DFT results

crystal & system & functional & remark & activation energy of non-dissociative desorption at 250 °C (Arrhenius) [eV] & lg(k$_{des}$/s⁻¹), molecular desorption, T = 150 °C & lg(k$_{des}$/s⁻¹), molecular desorption, T = 250 °C & lg(k$_{des}$/s⁻¹), molecular desorption, T = 350 °C & lg(k$_{des}$/s⁻¹), molecular desorption, T = 450 °C \\
\hline
a-SiO$_2$ (4.1 OH/nm²) & Si(NCO)4 adsorbed, surface cell area 1.45 nm² & transition-state theory on optB88-vdW//r2SCAN+rVV10 & not checked against measurements; one patch of a glass that a learned potential made; the reference surface relaxed to a lower form; the slab has a lower form & 1.21 & 5.5 & 8.2 & 10.1 & 11.4 \\